When Bi substituting for Se (site 2 of 4) in TaW3Se8 (space group Pmm2) (6.25% Bi) is calculated with PBE+D3(BJ), the a is 3.274 Å, the cell length b is 13.18 Å, the unit cell dimension c is 5.712 Å, the average distance from the dopant site to its 3 nearest neighbors is 2.969 Å and the relative change in mean atomic volume is 2.185 %.